DFT results

When Cd on the Pd site in La$_{2}$CoPdC (P4/mmm) (on 1 of 6 sublattice sites) is calculated with AM05 (remark: doubtful: it includes the strain energy of another functional's geometry), the substitution energy is 0.70 eV.
We ran r²SCAN+rVV10 on Ga on the Zn site in MgCdZnSe$_{3}$ (Imm2) (on 1 of 5 sublattice sites) (remark: doubtful: it includes the strain energy of another functional's geometry) and found that its substitution energy is 1.44 eV.
When Sc substituting for Ag in Ag2O3 (Fdd2) (1 in 12) is calculated with SOGGA (remark: doubtful: it includes the strain energy of another functional's geometry), the substitution energy is -8.13 eV.
We ran HSE06+D3(BJ) on S substituting for Se in Sb2Se2Te (R-3m) (1 in 14) (remark: doubtful: it includes the strain energy of another functional's geometry) and found that its substitution energy is 0.02 eV.
We ran r²SCAN+SOC on Zn on the Ga site in Sc$_{4}$Rh$_{2}$Ga (R$\bar{3}$m) (on 1 of 4 sublattice sites) and found that its substitution energy is 0.63 eV.
When S on the P site (site 2 of 2) in In$_{8}$N$_{3}$P$_{2}$As$_{3}$ (Pm) (on 1 of 4 sublattice sites) is calculated with DFT-PBEsol, the substitution energy is -1.13 eV.
When S substituting for As (site 2 of 5) in In4Al3P2As5 (P1) (1 in 10) is calculated with DFT-HSE06 (remark: doubtful: it includes the strain energy of another functional's geometry), the substitution energy is 0.50 eV.
When Cd on the Ga site in Pt$_{4}$GaSn (P4/mmm) (on 1 of 4 sublattice sites) is calculated with PET-MAD-S 1.6 (machine-learned potential), the substitution energy is 2.06 eV.